(11-20) CuRb$_{2}$Cs$_{3}$Sb$_{2}$ surface (space group R-3m, No. 166), 12.5-Å-thick slab
functional: DFT (LDA)
remark: doubtful: it includes the strain energy of another functional's geometry
surface energy σ: 0.31 J/m^2

(110) Ti$_{5}$CN$_{4}$ surface (space group I4/mmm, No. 139), 8.4-Å-thick slab
functional: hybrid DFT (HSE06)
remark: doubtful: it includes the strain energy of another functional's geometry
surface energy σ: 1.47 J/m^2

BeHg5Te6 (space group Cm), (010) surface, 6.7 Å film
functional: DFT (PBEsol)
surface energy σ: 0.19 J/m^2

(100) CrRbI$_{3}$ surface (space group C2/m, No. 12), 6.8-Å-thick slab
functional: r2SCAN+rVV10
remark: doubtful: it includes the strain energy of another functional's geometry
surface energy σ: 0.17 J/m^2

(010) Bi$_{3}$ScO$_{6}$ surface (space group P2$_{1}$/c, No. 14), 6.2-Å-thick slab
functional: SevenNet-l3i5 (machine-learned potential)
surface energy σ: 0.46 J/m^2

(100) Ir$_{3}$VTi$_{4}$ surface (space group I4/mmm, No. 139), 8.7-Å-thick slab
functional: DFT (PBEsol)
surface energy σ: 2.48 J/m^2

(100) NiZr$_{4}$S$_{8}$ surface (space group C2/m, No. 12), 12.5-Å-thick slab
functional: hybrid DFT (HSE06)
remark: doubtful: it includes the strain energy of another functional's geometry
surface energy σ: 1.14 J/m^2

(100) EuC$_{2}$ surface (space group I4/mmm, No. 139), 5.7-Å-thick slab
functional: HISS
remark: doubtful: it includes the strain energy of another functional's geometry
surface energy σ: 0.96 J/m^2

(010) BaCs$_{2}$I$_{4}$ surface (space group C2/m, No. 12), 7.6-Å-thick slab
functional: r2SCAN+D4
remark: doubtful: it includes the strain energy of another functional's geometry
surface energy σ: 0.26 J/m^2

(100) Ga$_{3}$RhSr surface (space group I4mm, No. 107), 10.8-Å-thick slab
functional: PET-MAD-S 1.6 (machine-learned potential)
surface energy σ: 0.96 J/m^2

Tl2Cu2GeTe4 (space group Fmm2), (110) surface, 12.4 Å film
functional: DFT (r2SCAN)
surface energy σ: 0.17 J/m^2

Mg2ScSn3 (space group Cmmm), (010) surface, 21.4 Å film
functional: BEEF-vdW
surface energy σ: 0.50 J/m^2